First-principles data

| Compound | Symmetry | System | Functional | Remark | Lattice strain perpendicular to the (110) planes [%] |
|---|---|---|---|---|---|
| tetragonal Co5Pd | P4/mmm | -1.5% equibiaxial strain in (110) | DFT (PBEsol) | - | 1.724 |
| tetragonal Ba3Tb2O5Cl2 | I4/mmm | +1.2% equibiaxial strain in (110) | DFT (PBEsol) | - | -0.675 |
| USn3 | P4/mmm | +3% biaxial strain in the (110) plane | DFT (PBEsol) | - | -1.629 |
| tetragonal Ag7Cu | P4/mmm | +1% equibiaxial strain in (110) | DFT (r2SCAN) | - | -1.427 |
| chalcopyrite ZnGeP2 | - | -0.5% equibiaxial strain in (110) | hybrid DFT (HSE06) | - | 0.237 |
| D022 VAl3 | I4/mmm | +1% equibiaxial strain in (110) | DFT (r2SCAN) | - | -0.229 |
| tetragonal TiAu2 | I4/mmm | +1.5% equibiaxial strain in (110) | DFT (PBEsol) | - | -0.903 |
| YFeCd5 | P4/mmm | +1.6% biaxial strain in the (110) plane | DFT (PBEsol) | not the ground state | -1.595 |
| tetragonal Ti4CuAl | P4/mmm | -0.75% equibiaxial strain in (110) | DFT (r2SCAN) | - | 0.799 |
| tetragonal V3Mo4 | I4/mmm | -1.5% equibiaxial strain in (110) | DFT (r2SCAN) | - | 1.802 |
| tetragonal MgPd4Ag4 | I4/mmm | +1.5% equibiaxial strain in (110) | DFT (r2SCAN) | - | -2.154 |
| tetragonal Ba2HfTaO6 | P4/mmm | -1% equibiaxial strain in (110) | DFT (r2SCAN) | - | 0.643 |